{"formula": "Ba3Ca2Nb4O15", "sg": "P3m1, No. 156", "xc": "TASK", "effective mass of electrons [m_0]": 1.07}
{"formula": "Sb4SSe3Te2", "sg": "R3m, No. 160", "case": "(0001) biaxial strain, ε = -2%", "xc": "rev-vdW-DF2", "remark": "doubtful", "effective mass of electrons [m_0]": 0.18}